With r2SCAN meta-GGA, we obtain for an O atom (bonded to 1 Ga and 2 Zn; 2.76 Å from the defect) at interstitial H (charge -1; as H on metal; nearest metals Ga at 1.6 Å, In at 2.1 Å, Zn at 2.6 Å, Zn at 3.2 Å and Zn at 3.3 Å) in amorphous InGaZnO4 (cooled at 3 K/ps) (remark: not checked against measurements; a learned potential made the glass; usually not the lowest form at this charge; includes a lasting rearrangement of the glass; without the cell's charged background, about 0.2 eV higher per unit of positive charge; with the core hole its sign may differ) an initial-state contribution to the O 1s binding energy shift from the average over O atoms in the defect-free film of -0.55 eV and an initial-state O 1s core-level binding energy shift relative to the same atom in the defect-free structure of 0.18 eV.